Calculated properties

When the ligand transfer O* + COCl2 → O-COCl* + Cl*, which hands Cl to a top Si atom (originally bonded to 4 O) on a-SiO2 carrying 1.4 free OH nm⁻² (surface area of 1.45 nm² per cell) is calculated with ωB97M-V//r2SCAN+rVV10 (remark: not checked against measurements; one patch of a glass that a learned potential made; the site is in a strained three-membered ring; the surface is metastable, as it has a lower form), the E_ads of the reactant prior to reaction (more negative = stronger binding) is -0.58 eV, the energy change from the separated reactants to the product is -1.50 eV and the ΔE_rxn (separated reactants → product, most favourable site found) is -1.78 eV.
When the etch step (*Ge)2(*GeH)Ge• + HCl(g) → (*Ge)2(*GeH)GeCl + H(g) (the dangling bond taking Cl from HCl) on Ge(100)-2×1 with the dangling bond of every dimer atom saturated by one H (simulation cell of 1.28 nm²) is calculated with HSE06-D3(BJ)//r2SCAN+rVV10 with a CCSD(T) cluster correction (remark: not checked against measurements), the E_ads = E(surface + reactant) − E(surface) − E(reactant) is -0.21 eV, the ΔE (separated reactants → separated products) is 0.81 eV, the ΔE_rxn from isolated reactants to adsorbed products (before desorption) is 0.84 eV and the desorption energy of the gas-phase product is -0.04 eV.